DFT results

r2SCAN on r2SCAN+rVV10 geometries predicts that an isolated slab with 8 metal-atom layers built from bulk ferroelectric Pca21 ZrO2 in the (011) orientation (P ∥ c, 3 H2O(ads) per face and 1 H⁺ transferred (+ face → − face) per 38 Å² cell) (remark: not checked against measurements; some molecules are loosely bound and turn easily; sensitive to the arrangement of H) has a vacuum level difference between the polar faces (positive minus negative) of -0.22 eV.
r2SCAN+rVV10 on r2SCAN geometries gives the recoil ejection of Ge from the surface of bare Ge(111), with adatoms and rest atoms (2×2) (kick along the outward normal to the Ge atom, which has 3 Ge-Ge bonds to the surface and lies 0.73 Å below the highest atom, 1.66 nm² cell at 0 K) (remark: the same calculation in r2SCAN missed its lab check on differences between elements' cohesive energies) an unrelaxed binding energy of Ge (cost of removal as a neutral atom, all atoms fixed) of 5.51 eV.
r2SCAN-D4/SMD//B3LYP-D4 gives Si–N bond cleavage in the silicon nitride cluster model Si(NH2)2(OH)-NHSiH3 by HF with acetic acid in aqueous solution (extra explicit H2O: 3, etchant: 1 mol/L, preassociated, mechanism: associative) (remark: this method missed its lab check; the change with temperature is unreliable; probably overstates the barrier, as another protonated group would leave first; a lower path may exist; ωB97M-V's Si-N barriers are far below those from measured etch rates) a decadic logarithm of the Eyring–Polanyi rate per bond in s⁻¹ at 80 °C with the pre-formed etchant complex at 1 mol dm⁻³ of 4.9.
transition-state theory on ωB97M(2)//PBE0-D3(BJ) gives the gas-phase reaction SiH3(NSi2H6) + NH3 → SiH3(NH2) + disilazane (NSi2H6: disilylamido) (remark: not checked against measurements; the barrier from the reactants' complex may be much higher) a log10(k′/s⁻¹), with k′ the pseudo-first-order rate constant at 100 Pa co-reactant and 200 °C of -11.5, a log10(k′/s⁻¹), with k′ the pseudo-first-order rate constant at 100 Pa co-reactant and 300 °C of -9.1 and a log10(k′/s⁻¹), with k′ the pseudo-first-order rate constant at 100 Pa co-reactant and 400 °C of -7.4.
r²SCAN predicts that Cl_i in cubic AlPd (space group P213) (remark: not checked against measurements; a host atom left its site as it relaxed; may not be converged with the cell's size) has a ΔEf relative to the most stable Cl site (Pd-rich limit set by E_f = 0 for a native defect) of 3.22 eV, a ΔEf relative to the most stable Cl site (Al-rich limit set by E_f = 0 for a native defect) of 2.95 eV and a defect formation energy relative to the lowest-energy Cl site, with chemical potentials halfway between their extremes of 2.43 eV.
LAK on r2SCAN geometries gives a Zn atom (bonded to 4 O; 3.48 Å from the defect) (the lower in coupling of 2 such) at an O vacancy (charge 0; the missing O was bonded to 3 Ga; nearest metals Ga at 1.4 Å, Ga at 1.7 Å, Ga at 1.9 Å, Zn at 3.5 Å and Zn at 3.5 Å) in amorphous phase of In-Ga-Zn-O with 1:3:2 cation stoichiometry (remark: such values missed their lab check; a learned potential made the glass) a nuclear quadrupole coupling constant C_Q of ⁶⁷Zn of 7.6 MHz.
r²SCAN predicts that an In atom (bonded to 6 O; 3.92 Å from the defect) at an O vacancy holding two H (charge 0; as two H on metals; the missing O was bonded to 1 Ga and 2 Zn; nearest metals Zn at 1.5 Å, Zn at 2.7 Å, Zn at 2.8 Å, Zn at 3.5 Å and Ga at 3.5 Å) in InGaZnO4 in the amorphous state (remark: not checked against measurements; a learned potential made the glass; the structure isn't a minimum in HSE06; includes a lasting rearrangement of the glass; with the core hole its sign may differ) has an initial-state contribution to the In 1s binding energy shift from the average over In atoms in the defect-free film of -0.03 eV and an In 1s binding energy shift in the initial-state approximation, relative to the same atom without the defect of 0.15 eV.
r2SCAN+rVV10 predicts that the Ti adatom defect in free-standing monolayer WTe2 (2H phase) has a lowest-energy charge state for a mid-gap Fermi level of 0.00 e.
rev-vdW-DF2//r2SCAN+rVV10 gives the reaction Cl* + H* → HCl(g) (recombinative desorption; both atoms leave one Ge atom) with both atoms from the first of two neighbouring top atoms that aren't dimerised (GeH-Cl and GeH-H) on otherwise H-covered Si(001)-2×1, with its top two layers of Ge (2.36 nm² simulation cell) (remark: not checked against measurements) an overall reaction energy, products separated of 1.11 eV, a surface reaction energy excluding product desorption of 0.92 eV and an energy required to desorb the gaseous product of 0.18 eV.
rev-vdW-DF2 on r2SCAN+rVV10 geometries predicts that single V atom on a pristine graphene monolayer without a substrate (remark: not checked against measurements; assumes that the spin changes freely) has a penetration barrier through the sheet from the landing site of 6.17 eV.
LAK predicts that orthorhombic LuTe3 (space group Cmcm) (crystal structure from r2SCAN, cell edges a, c, b in order of increasing length) (remark: without dispersion, so weakly bound layers or chains may lie too far apart) has a ρλ along the a axis at constant λ of 14.0 ×10⁻¹⁶ Ω m², a b-axis ρ₀λ figure of merit in the constant-mean-free-path approximation of 3420 ×10⁻¹⁶ Ω m², a resistivity–mean free path product for transport along c, constant-λ approximation of 14.0 ×10⁻¹⁶ Ω m² and a resistivity × mean free path (constant MFP, based on direction-averaged conductivity) of 20.9 ×10⁻¹⁶ Ω m².
harmonic transition-state theory on optB88-vdW//rev-vdW-DF2 predicts that the surface reaction SiH3OC(CH3)(CHC(CH3)(O))_ads → acac_ads + SiH3_ads on Rh(111) (acac: acetylacetonate) (remark: the same calculation in rev-vdW-DF2 missed its lab check on barriers; the barrier may be far too high, as the path may not begin at the reactant's lowest pose; it probably has a faster way to split; no saddle was found on the path; a reactant or product has no intact minimum; further bonds break past the saddle) has a log₁₀ of the surface reaction probability per collision from the gas phase at 300 °C of 0.0.
a collision-limit estimate on ωB97M-V//PBE0-D3(BJ) gives the gas-phase reaction Ni(allyl)(hfac) → Ni(hfac) + allyl (hfac: hexafluoroacetylacetonato) (remark: not checked against measurements; unsure, as CCSD(T) disagrees) an upper limit of log10 k∞ (k∞ in s⁻¹) at 200 °C of -6.3, an upper limit of log10 k∞ (k∞ in s⁻¹) at 300 °C of -1.7 and an upper limit of log10 k∞ (k∞ in s⁻¹) at 400 °C of 1.6.
scalar-relativistic MP2 gives an isolated neutral Fe–Sn atom pair (head-on approach along the lowest potential curve found, at the stated c.m. energy) (remark: not checked against measurements; less sure, as one determinant describes the pair poorly) a classical turning point at 1 eV of 1.991 Å, a classical turning point at 3 eV of 1.843 Å, a classical turning point at 10 eV of 1.622 Å, a classical turning point at 100 eV of 1.104 Å and a classical turning point at 300 eV of 0.853 Å.
r2SCAN+rVV10 gives the reaction aniline → C6H7N* (in which its C bonds to the surface's O) on (2×2)-O/Ru(0001) with 1/4 ML of O at hcp sites (1.01 nm² periodic slab model) a dTS(C–O) of the bond formed in the reaction of 1.79 Å and a lower bound for the imaginary normal-mode frequency of the first-order saddle point of 450 cm^-1.
HSE06 ΔSCF gives an O atom (bonded to 2 Si at 1.64 to 1.66 Å with an angle of 137°; 2.9 Å from the defect's centre; 1.2 Å into the amorphous SiO2 from the interface) at a regular Si-Si bond with added NH (charge 0; 1.4 Å into the Si from the interface) in a stack of SiO2/Si(001) (model 2) (remark: atoms' shifts narrowly missed their lab check; one small model of the interface) a ΔEB(O 1s) referenced to the average line position inside the a-SiO2 layer without the defect of -0.35 eV.
r2SCAN+rVV10//rev-vdW-DF2 predicts that the reaction Zn(Me-amd)(C2H5)* → Zn(Me-amd)* + C2H5* on Ir(111) (Me-amd: N,N'-dimethylacetamidinate) (remark: this method puts whole depositions too far uphill) has a ΔE of reaction with adsorbates at infinite separation of -0.45 eV.
r²SCAN gives wurtzite ZnO with Be on 50% of the cation sites (stress-free, one quasi-random Zn24Be24O48 cell, single domain) (remark: not checked against measurements) an elastic constant C11 of 266 GPa, an elastic constant C12 of 128 GPa, an elastic constant C13 of 116 GPa, an elastic constant C33 of 266 GPa and an elastic constant C44 of 69 GPa.
rev-vdW-DF2 with HSE06 band edges gives Si on Pb's site in tetragonal PbTiO3 (space group P4mm) (with the pure elements as reservoirs) (remark: not checked against measurements) a defect formation energy with EF halfway between the VBM and CBM of -1.09 eV and a defect charge state q (EF at midgap) of 2 e.
r2SCAN-D4//ωB97X-D3(BJ) gives gas-phase BCl2⁺ production via e⁻ + BCl2(O2CH) → BCl2⁺ + O2CH + 2e⁻ (remark: not checked against measurements) a reaction threshold energy from thermochemistry at 0 K of 12.58 eV.
HSE06 at r2SCAN's lattice predicts that the H_i–B_Si complex in quartz (SiO2) (space group P3221) (charge 0, C1 symmetry, local vibrational mode: the 2nd highest of 7) (remark: its lab check passed, but had no case like this) has a harmonic frequency ω of 1374 cm^-1.
r2SCAN+rVV10 on r2SCAN geometries gives interstitial Ru in amorphous HfO2 (q = 0, ensemble mean over amorphous models, lowest-energy site in each) (remark: not checked against measurements; a learned potential made the glass) a heat of solution relative to bulk Ru of 2.87 eV and a solution energy relative to a free Ru atom of -3.80 eV.
r²SCAN predicts that (111) cleavage through a layer of substitutional In on Al sites in cubic Al (space group Fm-3m) (indium sheet concentration 3.63/nm², equivalent to 1 in every 4 primitive planar cells, neutral supercell, split at an interlayer distance of 2.30 Å) (remark: not checked against measurements) has a relaxed W_sep (total for the two surfaces) of 1.345 J/m^2.
r²SCAN predicts that H_P in GaP (neutral, H relaxed off-center, resembling a vacancy-interstitial pair) has a smallest eigenvalue of the on-site force-constant matrix of H of 1.8 eV/Å², a middle eigenvalue of the on-site force-constant matrix of H of 2.2 eV/Å² and a H self-force constant along the stiffest principal axis of 2.9 eV/Å².
GGA-PBEsol gives polar o-ZrO2 with 3.12% of the cations replaced by Sr and 1.56% of the O sites left vacant as compensation (lattice-matched to the polar phase's (111) plane under +2% biaxial strain, own minimum-energy orientation, cation disorder from a single Zr31SrO63 SQS) (remark: not checked against measurements) a min(apc, bpc, cpc) of 5.097 Å, an intermediate pseudocubic lattice parameter of 5.125 Å and a largest pseudocubic lattice parameter of 5.310 Å.
HSE06 (partly with r2SCAN force constants) + T-matrix and Boltzmann transport predicts that C_O in MgO (neutral charge state, spin magnetic moment 2 μB) (remark: the same calculation in r2SCAN missed its lab check; leaves out scattering by the defect's spin or reorientation; the change in the bonds probably reaches beyond the atoms calculated) has a κph (T = 300 K, n_def = 1 × 10¹⁷ cm⁻³) of 54.9 W/(m K), a phononic thermal conductivity at room temperature with 1 × 10¹⁸ defects per cubic centimeter of 54.7 W/(m K), a lattice thermal conductivity (LTC) with 1 × 10^19 defects/cm^3 at room temperature of 53.7 W/(m K), a phonon thermal conductivity at room temperature and a defect density of 1 × 10²⁰ cm⁻³ of 46.0 W/(m K) and a lattice thermal conductivity at room temperature for a defect concentration of 1 × 10²¹ cm⁻³ of 25.5 W/(m K).
GGA-PBEsol gives the polar Pca2₁ phase of HfO2 with 6.25 cat.% Al and 6.25 cat.% Ta (fully relaxed, one Hf28Al2Ta2O64 SQS, uniform shift-across (SA) switching path through Pbcm, O passing through the cation planes) (remark: the same calculation in r2SCAN+rVV10 missed its lab check; real films switch at far lower fields) an intrinsic coercive field from the maximum slope of the switching path, forward of 16.8 MV/cm and an intrinsic Ec from the steepest slope of the path (backward) of 16.1 MV/cm.
HSE06+rVV10 on r2SCAN+rVV10 geometries predicts that single Ag atom on suspended h-BN monolayer with a tetravacancy centred on one N whose 6 edge atoms are each terminated by one H (remark: not checked against measurements) has a penetration barrier through the sheet from the landing site of 1.31 eV.
r2SCAN+rVV10 predicts that an M-phase (P21/c) Hf0.5Zr0.5O2 (-101) film with 8 layers of metal ions and vacuum on both sides (Hf and Zr ordered on alternate planes, bare slab biaxially strained by +1.5%) (remark: not checked against measurements; the k-mesh can miss a band edge) has a bulk-referenced electron affinity (average of the two surfaces) of 2.25 eV.
ωB97M-V//ωB97X-D3(BJ) gives the gas-phase dissociative ionization e⁻ + MoO2Cl2(OMe2) → MoO2Cl(OMe2)⁺ + Cl + 2 e⁻ (remark: not checked against measurements) a reaction threshold energy from thermochemistry at 0 K of 10.70 eV.
r²SCAN gives Hf0.5Zr0.5O2 with the monoclinic P21/c structure, Al acceptors on 6.25% of the cation sublattice, O-site vacancies (1.56%) providing charge compensation (lattice-matched to the polar phase's (111) plane under +2% biaxial strain, own minimum-energy orientation, cation disorder from a single Hf15Zr15Al2O63 SQS) (remark: not checked against measurements) an energy relative to the polar orthorhombic Pca2_1 film of 5.7 meV per formula unit.
r2SCAN+rVV10 gives a surface Si atom (bonded to 3 Co and 2 Si, and to O of the adsorbate; level with the adsorbate-free surface's top heavy atom) beside reacted EtCOOH (split into C3H5O (on Co and Si) and OH (on Si)) on Si-terminated bare CoSi2(111) surface (outermost trilayer Si-Co-Si) (at a coverage of 0.91/nm²) (remark: other products may be lower) a shortest Si-Co bond distance of 2.26 Å, a longest Si-Co bond distance of 2.32 Å, a smallest bonded Si–Si distance of 2.57 Å, a d_max(Si–Si) of 2.59 Å and a Si–O bond length to the adsorbate of 1.66 Å.